Calculated properties

TASK gives H_i near the Si3N4/GaN interface, both polar faces of GaN (1.0 Å from interface 1 into the amorphous Si3N4 layer, Ga-polar GaN(0001) in contact with a-Si3N4, +1 charge state bonded to 1 N, -1 charge state bonded to 1 Si) (remark: one site in one model; shallow levels aren't counted; the defect moves or rebonds away from this site) a stable charge with the Fermi level at the VBM of GaN of 1 e and a stable charge with the Fermi level at the CBM of GaN of -1 e. r²SCAN gives the F_O–In_Ga center in beta-gallia [C2/m] (q = +1, sites: Ga (6 O at 1.94–2.07 Å) and O (3 Ga at 1.84–1.94 Å)) (remark: such values missed their lab check, which had only other elements) an initial-state Ga 2p binding-energy shift from the perfect crystal (one atom 2.5 Å from the defect's centre) of 0.75 eV and an initial-state Ga 2p binding-energy shift from the perfect crystal (one atom 2.7 Å from the defect's centre) of 0.98 eV. r²SCAN predicts that an ordered alloy with silicon at a site fraction x = 1/8 on the indium sublattice of InP (indium monophosphide) [F-43m] (charge-neutral In7SiP8 cell with F-43m symmetry) has a mean lattice constant a (of the host's cell) of 5.852 Å. TASK on r²SCAN+rVV10 geometries predicts that HfS2 (P-3m1) with Re on 4.17% of the Hf sites (6.2×10²⁰ cm⁻³) (bulk layered crystal, periodic array of neutral dopants, at the undoped r2SCAN+rVV10 lattice, no spin-orbit coupling) (remark: not checked against measurements) has a shift on doping of the lowest level into which the conduction band edge splits (minority spin) of -0.161 eV, a spectral weight of the lowest level into which the conduction band edge splits (minority spin) of 22 %, a shift on doping of the second-lowest level into which the conduction band edge splits (minority spin) of -0.119 eV, a spectral weight of the second-lowest level into which the conduction band edge splits (minority spin) of 46 %, a shift on doping of the third-lowest level into which the conduction band edge splits (minority spin) of 0.098 eV and a spectral weight of the third-lowest level into which the conduction band edge splits (minority spin) of 23 %. transition-state theory with Eckart tunneling on CCSD(T)//ωB97X-D3(BJ) gives Sn(CH3O)Cl3 + CH3OH → Sn(CH3O)2Cl2 + HCl (gas-phase protonolysis) (remark: the same calculation in ωB97M-V missed its lab check on rates; its basis overbinds saddles with such heavy atoms, so the barrier is probably too low) a log10 of the rate constant in cm³ molecule⁻¹ s⁻¹ (100 °C, high-pressure limit) of -20.7, a log10 of the rate constant in cm³ molecule⁻¹ s⁻¹ (200 °C, high-pressure limit) of -19.4, a log10 of the rate constant in cm³ molecule⁻¹ s⁻¹ (300 °C, high-pressure limit) of -18.6 and a log10 of the rate constant in cm³ molecule⁻¹ s⁻¹ (400 °C, high-pressure limit) of -18.0. r²SCAN gives the V_Zn–H_i center in zinc-blende ZnS (charge -1, C3v symmetry, atom: the defect's H, with 1 S as neighbours) a single-atom (Einstein) wavenumber (stiffest axis, with all other atoms held) of 2462 cm-1, a single-atom (Einstein) wavenumber (middle axis, with all other atoms held) of 554 cm-1 and a single-atom (Einstein) wavenumber (softest axis, with all other atoms held) of 553 cm-1. B3LYP-D4/C-PCM gives the intermediate of the HF2⁻ anion breaking the Si-N linkage in the SiN_x cluster model Si(OH)3-NHSi(NH2)3 in aqueous solution (3 further explicit waters, etchant at 1 mol/L, associative path; at this point: adduct) a Si-N distance (bond to the leaving group) of 2.006 Å, a Si-F distance (new bond) of 1.713 Å and an angle between the new bond and the bond to the leaving group of 176 degrees. r²SCAN+rVV10 gives the etch step (*Ge)(*Si)GeCl2 + H(g) → (*Si)GeHCl2 + *Ge• (H• breaking the Ge-Ge back bond; once the site has reacted with 1 Cl2) on Si0.5Ge0.5(100)-(2×1), with one Cl on each dimer atom (at a site with one Ge that starts bonded to Cl at 2.18, Cl at 2.27, Si at 2.44 and Ge at 2.52 Å, whose 2.52 Å bond breaks, 1.22 nm² cell) (remark: includes the strain of a crowded layer; one random arrangement of the alloy; other bonds change too) a length of the new Ge-H bond in the product of 1.52 Å. B3LYP-D4/C-PCM with no outer waters predicts that [Co(C3H3O4)(H2O)5]²⁺(aq) (octahedral, singlet, ligand bound by 1 carboxyl O, protonated at carboxyl O; ligand, in any protonation state: malonate) has a O-H bond length of the most positive H of 0.975 Å, a zero-point energy of 520.0 kJ/mol and a coordination number of Co of 6. PBEsol predicts that a N monomer on Ag(100) (remark: not checked against measurements) has an adsorption energy from the free atom (negative if bound) of -3.242 eV. PBEsol gives wurtzite ZnO containing 8.33 at.% cadmium relative to total cations ((0001) film, 0% biaxial strain, one Zn44Cd4O48 SQS, single-domain) (remark: not checked against measurements; the gap is narrow, which makes responses unsure) a piezoelectric constant e33 of 1.28 C/m², a piezoelectric constant e31 of -0.65 C/m², a piezoelectric constant e15 of -0.50 C/m² and a piezoelectric constant e31,f of a clamped film of -1.33 C/m². r²SCAN+rVV10 gives a surface O atom (bonded to 2 Hf, and to Hf of the adsorbate; 0.8 Å below the adsorbate-free surface's top heavy atom; one of 2 alike) beside the adsorbed product of the step O-HfCl3* + H2O → O-HfCl2(OH)* + HCl (earlier: HfCl4 binds at O-H and loses Cl as HCl) on HfO2(001) (monoclinic, hydroxylated, bridging OH at 7.6 nm⁻²) (adsorbed at a surface density of 0.95 × 10¹⁴ per cm²) (remark: the product may have lower forms) a shortest bond length O-Hf of 2.06 Å, a longest bond length O-Hf of 2.09 Å and a bond length O-Hf (to the adsorbate) of 2.12 Å. PBEsol gives Pbcn-phase HfO2 with Gd substituting 6.25% of the cations, compensated by O vacancies at 1.56% of O sites (+3% biaxial strain relative to the polar phase's (111) plane, lowest-energy orientation for this phase, one Hf30Gd2O63 SQS cell) (remark: not checked against measurements) an energy relative to the polar Pca21 film of 41.6 meV per formula unit. RPBE gives in-plane migration of the F interstitial along the Σ3 (112)[1-10] symmetric tilt boundary of CsCl-structure RuAl (remark: not checked against measurements) a segregation energy from the same defect in bulk RuAl (negative if bound) of -1.27 eV. r²SCAN gives an O atom (bonded to 2 Ga and 1 Zn; 3.07 Å from the defect) at an O vacancy holding two H (charge 0; as two H on metals; the missing O was bonded to 2 In, 1 Ga and 1 Zn; nearest metals In at 2.0 Å, In at 2.2 Å, Ga at 2.3 Å, Zn at 2.8 Å and Ga at 3.3 Å) in amorphous In-Ga-Zn oxide (In:Ga:Zn = 3:1:2) (remark: not checked against measurements; a learned potential made the glass; includes a lasting rearrangement of the glass; with the core hole its sign may differ) an initial-state O 1s binding-energy shift (relative to its element's mean in the defect-free film) of 0.02 eV and an initial-state O 1s binding-energy shift (relative to the same atom without the defect) of 0.09 eV. HISS predicts that the Hf_Si–F_i center in alpha-quartz silicon(IV) oxide [P3_221] (net spin moment: 1 μB for charge 0, 0 μB for charge -1, metastable defect configuration for charge 0) has a mass-weighted displacement ΔQ between the charge states (0/-1) of 3.89 amu^½ Å and a largest displacement of an atom between the charge states (0/-1) of 0.36 Å.